When the reaction Cu(Cp)* → Cu* + (Cp)* on Cu(111) is calculated with harmonic transition-state theory on rev-vdW-DF2 (remark: this method missed its lab check on barriers), the log10 of the forward rate constant in s⁻¹ at 200 °C is 7.4, the log10 of the forward rate constant in s⁻¹ at 300 °C is 8.2, the log10 of the forward rate constant in s⁻¹ at 400 °C is 8.9 and the log10(k_rev/s⁻¹) at 300 °C, per site at unit coverages is 9.6. We ran ωB97M-V//r2SCAN+rVV10 on the ligand transfer F* + GeCl4 → Cl* + GeFCl3, which hands Cl to a top Al atom (originally bonded to 2 O and 2 F) on a-Al2O3 with 7.2 F/nm² (1.11 nm² surface cell) (remark: not checked against measurements; one patch of a glass that a learned potential made; the surface is metastable, as it has a lower form) and found that its ΔE_ads before reaction (negative if bound) is -0.63 eV, its E_rxn, isolated reactants to isolated products is 0.30 eV, its reaction energy before product desorption, relative to the separated reactants is -0.08 eV and its reaction energy of the product desorption step is 0.39 eV. When the nitrogen-on-oxygen substitutional defect in InGaZnO4 (amorphous) (fourfold oxygen site, bonds before substitution 1.88 and 1.96 Å to Ga, 2.08 Å to Zn and 2.28 Å to In, εF at the CBM, ½N2 and ½O2 as references) is calculated with HSE06 (relaxed in HSE06) (remark: a learned potential made the glass; not checked against measurements, and a related check on crystals missed; one site in one model; includes a lasting rearrangement of the glass), the formation energy at charge +1 is 5.19 eV. When a B_S center in cubic ordered ZnSe0.25S0.75 (P-43m, cubic) (ordered phase of the alloy) is calculated with DD-RSH-CAM, the (0/-1) charge transition level above the VBM is 1.79 eV, the (0/-1) charge transition level below the CBM is 1.91 eV, the (-1/-2) charge transition level above the VBM is 3.05 eV and the (-1/-2) charge transition level below the CBM is 0.66 eV. When wurtzite ZnO with Cd on 8.33% of the cation sites ((0001) film at -1% biaxial strain, one quasi-random Zn44Cd4O48 cell, uniform polarization reversal through the layered hexagonal structure) is calculated with DFT-PBEsol (remark: the same calculation in r2SCAN+rVV10 missed its lab check; real films switch at far lower fields), the intrinsic Ec from the steepest slope of the path (forward) is 34.2 MV/cm and the homogeneous-switching coercive field from the path's steepest slope, backward is 33.7 MV/cm. We ran DFT-HSE06 on V_O defect in the interface region of a-Al2O3 on a-SiO2 (6.1 Å into the amorphous SiO2 from interface 1, total charge 0, reaction: among the atoms of Si-Si + HF, a step that breaks F-H and forms Si-H and Si-F) (remark: one path at one site in one model; a more direct path may be much lower; may include a change elsewhere in the stack; the reactants have a lower arrangement; not checked against measurements) and found that its ΔE‡ (forward) is 0.02 eV. We ran rev-vdW-DF2 on HCOO adsorbed on Ir(100) (surface cell area 1.19 nm²) (remark: a forced packing, past saturation) and found that its integral formation energy per adsorbate at 10.9 nm⁻² coverage, vs. H2O(g), CH4(g) and H2(g) is 2.16 eV. When a C atom (bonded to O and 2 C, and to N of the surface) of intact adsorbed hexafluoroacetylacetone (enol) on aminated m-HfO2(001) surface with bridging NH2 and bridging OH coverages of 3.8 and 3.8 nm⁻², respectively (adsorbate coverage of 0.95 per nm²) is calculated with HSE06 ΔSCF on r2SCAN+rVV10 geometries (remark: not checked against measurements; the surface is metastable, as it has a lower form; at best metastable, as a reacted form is lower; a bond of the surface opens), the C 1s binding energy shift relative to C bonded to O and 2 C in gas-phase Hhfac (heavy-atom neighbors at 1.23, 1.43 and 1.54 Å) is -2.18 eV.